DFT results

Compound	Symmetry	System	Functional	Remark	Result
a-SiO2 with an OH site density of 4.1 sites/nm²	-	reaction O-H* + HfCl4 → O-HfCl3* + HCl at a full inhibitor layer of butanoic acid (bound by nPrCOOH + OH* → C4H7O2* + H2O; 3.4 per nm²), less one molecule per cell,, 1.45 nm² periodic slab model	HSE06-D3(BJ)//r2SCAN+rVV10	not checked against measurements; one patch of a glass that a learned potential made; the separated products may be too high; the slab has a lower form	overall energy change of reaction from isolated reactants to isolated products -0.70 eV
amorphous Al2O3 with 7.2 OH per nm²	-	reaction [C5H7O2]* + Mo(NMe2)4 → NMe2* + [C5H7O2]Mo(NMe2)3* (Mo(NMe2)4 = tetrakis(dimethylamido)molybdenum) at a full inhibitor layer of acetylacetone (enol) (bound by Hacac + OH* → C5H7O2* + H2O; 3.6 per nm²), 1.11 nm² cell, gas at 10 Pa	transition-state theory on r2SCAN+rVV10	not checked against measurements; a higher saddle may lie on the way; from a constrained structure, not a true saddle; one patch of a glass that a learned potential made; the slab has a lower form; with estimated vibrations	log₁₀ of the Arrhenius prefactor for the surface reaction starting from the adsorbed state, in s⁻¹, at 250 °C 9.4; log10 k_fwd (k_fwd in s⁻¹, adsorbed reactant) at 250 °C -11.5
α-Ga2O3	R-3c	P on O's site, charge -1, no free-carrier scattering, 1e20 defects/cm³, averaged over directions	HSE06 (partly with r2SCAN force constants) + T-matrix and Boltzmann transport	the same calculation in r2SCAN missed its lab check on dopants that give free carriers; the defect's scattering is probably a little low	lattice thermal conductivity (T = 300 K, boundary mean free path Λb = 20 nm) 4.85 W/m-K; lattice thermal conductivity (T = 300 K, boundary mean free path Λb = 100 nm) 6.84 W/m-K; lattice thermal conductivity (T = 300 K, boundary mean free path Λb = 1000 nm) 9.56 W/m-K
O diffusion into the Al-terminated θ-CuAl2(001) surface	-	1.4 O atoms/nm², from the lowest-energy site within 2.15 Å below the surface to the lowest-energy site at a depth of 2.15–5 Å	rev-vdW-DF2	not checked against measurements	overall energy barrier without zero-point correction 1.13 eV; ΔE_ZPE (transition state minus initial state) -0.02 eV; rate prefactor ν at 300 °C 9.8e+12 s⁻¹
N at O's lattice site in an m-HfO2(001) stack between TaN(001) electrodes	-	interface 1, 2.1 Å from the electrode's outermost plane, site bonded to 2 Hf and 1 Ta, 7.5×10¹³ /cm²	PBEsol	one site in one model; includes a wider rearrangement of the stack; not checked against measurements	formation energy at the Fermi energy of the electrode, using N2 and O2 molecules as chemical potential references 2.34 eV
acetylacetone (enol) adsorbed on fluorinated anatase TiO2(101), with 5.2 terminal F and 5.2 bridging F per nm²	-	adsorbed without dissociation, 0.86/nm²	r2SCAN+rVV10	a bond of the surface opens	minimum O-Ti distance between adsorbate O and surface Ti 2.05 angstrom; minimum H-bond length, adsorbate O-H···F (H···acceptor distance) 1.56 angstrom; largest change in O-H bond length on adsorption -0.039 angstrom; largest change in C-O bond length on adsorption 0.021 angstrom; largest C-C bond length change upon adsorption -0.014 angstrom
moly disilicide	#139	hydrogen interstitial defect	PBEsol + defect scattering theory	not checked against measurements; only the initial slope, as a whole at.% may add far less; may not be converged with the cell's size	Δρ0,avg/c in the dilute limit 8.97 μΩ cm per at.%
layer of N,N'-dimethylacetamidinate adsorbed on Rh(111)	-	1.57 nm² cell, Me-amd: N,N'-dimethylacetamidinate	RPBE//rev-vdW-DF2	not checked against measurements	coverage-dependent average formation energy per adsorbate, θ = 0.6 nm⁻², relative to CH4, NH3 and H2 in the gas phase 5.08 eV; coverage-dependent average formation energy per adsorbate, θ = 1.3 nm⁻², relative to CH4, NH3 and H2 in the gas phase 5.19 eV; coverage-dependent average formation energy per adsorbate, θ = 1.9 nm⁻², relative to CH4, NH3 and H2 in the gas phase 5.26 eV; coverage-dependent average formation energy per adsorbate, θ = 2.5 nm⁻², relative to CH4, NH3 and H2 in the gas phase 5.33 eV; coverage-dependent average formation energy per adsorbate, θ = 3.2 nm⁻², relative to CH4, NH3 and H2 in the gas phase 5.69 eV; coverage-dependent average formation energy per adsorbate, θ = 3.8 nm⁻², relative to CH4, NH3 and H2 in the gas phase 6.21 eV
Hf(MeCp)(NH3) adsorbed on Hf/N-terminated HfN(100)	-	-	RPBE//rev-vdW-DF2	the same calculation in rev-vdW-DF2 missed its lab check; the program warned about an electronic state	formation energy referenced to solid Hf and gas-phase CH4, NH3 and H2 7.05 eV
Si–Ge bond cleavage in SiH2(GeH3)-GeH3 (SiGe cluster model) by HF with HCl in aqueous solution	-	3 additional explicit water molecules, 1 M preassociated etchant, direct pathway without adduct formation	ωB97M-V/SMD//B3LYP-D4	this method missed its lab check	electronic energy of the pre-reaction complex with respect to the separated reactants -24.3 kJ mol⁻¹; electronic energy of the transition state relative to the separated reactants (Si-F forms, Si-Ge breaks and 3 H transfers) 59.0 kJ/mol; ΔE_elec of the product complex vs. separated reactants -98.1 kJ mol⁻¹
amorphous Si3N4 film surface with NH2 and NH site densities of 4.3 and 4.3 nm⁻², respectively	-	reaction N-H* + MoO2Cl2 → N-MoO2Cl* + HCl at a full inhibitor layer of CF3C2H4SH (bound by CF3C2H4SH + NH2* → C3H4SF3* + NH3; 3.4 per nm²), less one molecule per cell,, cell footprint 1.16 nm², gas pressure set to 10 Pa	transition-state theory on rev-vdW-DF2//r2SCAN+rVV10	not checked against measurements; a lower path may exist; its edge-sharing tetrahedra may be unusually reactive; one patch of a glass that a learned potential made; the reference layer relaxed to a lower form; the slab has a lower form; with estimated vibrations	log10 of the net rate per site in s⁻¹ at 250 °C, ignoring competing reactions -3.6; log10 of the net rate per site in s⁻¹ at 400 °C, ignoring competing reactions -3.0; log10 of the net rate per site in s⁻¹ at 550 °C, ignoring competing reactions -2.6
2×1-reconstructed Si(001) with all other surface sites terminated by Cl	-	reaction Si3H8(g) → Si2H5* + SiH3* (dissociative adsorption) at the two atoms of one dimer (bare Si and bare Si), computational cell spanning 2.36 nm^2	r2SCAN+rVV10	-	length of the new Si-Si bond in the product (shorter of two) 2.35 Å; length of the new Si-Si bond in the product (longer of two) 2.35 Å
gas-phase dissociative ionization e⁻ + InMe(OH)2 → InMe(OH) + OH⁺ + 2 e⁻	-	-	CCSD(T)//ωB97X-D3(BJ)	not checked against measurements	thermodynamic energy threshold E_thr at 0 K 16.73 eV
an isolated pair of neutral Al and Sr atoms	-	lowest electronic state found, relative to the separate atoms	scalar-relativistic MP2	not checked against measurements	interaction energy ΔE_int at 0.6 Å 582.9 eV; interaction energy ΔE_int at 0.7 Å 349.8 eV; interaction energy ΔE_int at 0.8 Å 226.4 eV; interaction energy ΔE_int at 0.9 Å 155.0 eV; interaction energy ΔE_int at 1 Å 109.0 eV; interaction energy ΔE_int at 1.1 Å 76.60 eV
elementary step SiClI2* → SiClI* + I* on the Si-terminated (011) surface of PtSi (axes b < a < c)	-	-	rev-vdW-DF2	further bonds break past the saddle	TS Si···I distance (bond cleavage) 3.22 angstrom; magnitude of the imaginary vibrational wavenumber at the saddle point, slab kept rigid 85 cm^-1; net charge on the adsorbate at the saddle point (Bader partitioning) -0.69 e; ZPVE correction to the forward barrier height -0.01 eV
clean mixed-dimer InP(001)-(2×4) surface	-	reaction AsH2C(CH3)3(g) → AsHC(CH3)3* + H* (dissociative adsorption; AsHC(CH3)3 goes to the In atom and H to the P atom) at the two atoms of one dimer (bare In and bare P), 2.77 nm² simulation cell	ωB97M-V//r2SCAN+rVV10	not checked against measurements	pre-reaction adsorption energy, negative when bound -0.94 eV; energy of the product relative to the separated reactants -1.19 eV
gaseous ZnHI⁻	-	doublet, anion of: hydridoiodozinc	ωB97X-D3(BJ)	-	Hirshfeld partial charge on zinc -0.17 e; Hirshfeld partial charge on hydrogen -0.25 e; Hirshfeld partial charge on iodine -0.58 e; unpaired spin population on zinc from Hirshfeld analysis 0.77; unpaired spin population on hydrogen from Hirshfeld analysis 0.12; unpaired spin population on iodine from Hirshfeld analysis 0.11
zinc blende Al0.67Sc0.33N with compensating cation and N vacancies on 2.08% and 2.08% of their respective sites	-	zero stress, one Al31Sc16N47 special quasirandom structure (SQS)	r2SCAN	not checked against measurements	ΔE relative to wurtzite 132.4 meV per formula unit
unmodified (-111) face of monoclinic-phase HfO2	-	etch step *HfBr + HBr(g) → *HfBr-Br + H (on 1 O) (HBr splitting its H-Br bond; once the site has reacted with 1 HBr), in-plane supercell area: 1.31 nm2	ωB97M-V//r2SCAN+rVV10	not checked against measurements	binding energy of the reactant on the surface before reaction (negative if bound) -0.65 eV
CoSi2	-	(335) surface, fluorite structure, unreconstructed, terrace ending in a whole Si-Co-Si layer, vicinal to (111), second lowest-energy edge termination in PBEsol at midway chemical potentials, whose least coordinated atom is Si with 5 neighbours, stoichiometric	RPBE on rescaled PBEsol geometries	not checked against measurements	workfunction 4.76 eV
C6H8N3O2⁻ binding to [In(H2O)6]³⁺ in water to give [In(C6H8N3O2)(H2O)3]²⁺ with release of 3 H2O	-	ligand, in any protonation state: L-histidinate	LC-ωPBE-D3(BJ)/SMD//B3LYP-D4 with no outer waters	the same calculation in ωB97M-V/SMD missed its lab check; the method's mean absolute error on like measurements is 8.8 log units	log K for binding at 25 °C 29.2
titanium disilicide	#63	bound H–vacancy pair, with the vacancy on the Si site,, symmetry-distinct Si site of lowest energy, 3 H–Ti and 3 H–Si contacts, vacancy creation included, H2 gas and elemental Si as reservoirs	r2SCAN+rVV10 on rescaled r2SCAN geometries	not checked against measurements	E_sol (no ZPE) 0.85 eV; zero-point-corrected dissolution energy (zero-point term from r²SCAN) 0.86 eV
the gas-phase dissociative ionization e⁻ + RhOF → RhO + F⁺ + 2 e⁻	-	-	B2GP-PLYP-D3(BJ)//ωB97X-D3(BJ)	not checked against measurements	thermodynamic energy threshold E_thr at 0 K 21.34 eV
diamond (carbon)	-	potassium substitutional, charge state +1, 2 unpaired electrons	PBEsol (partly with r2SCAN force constants) + T-matrix	not checked against measurements; leaves out scattering by the defect's spin or reorientation; from a small supercell, whose images affect the defect strongly; rough, as it relaxed to another structure than r2SCAN's; that move may be an artifact of one k-point; rough, as its distortion may be an artifact of one k-point	resonant frequency of phonon–defect scattering 6.0 THz